{"compound": "diamond-cubic Ge", "space_group": "Fd-3m", "system": "Na on Ge's site", "method": "HSE06", "remark": "this charge state isn't settled", "minimum Na–Ge interatomic distance in charge state -1 [Å]": 2.70, "displacement of Na from the lattice site in charge state -1 [Å]": 1.32, "minimum Na–Ge interatomic distance in charge state -2 [Å]": 2.72, "displacement of Na from the lattice site in charge state -2 [Å]": 1.25, "minimum Na–Ge interatomic distance in charge state -3 [Å]": 2.72, "displacement of Na from the lattice site in charge state -3 [Å]": 1.27}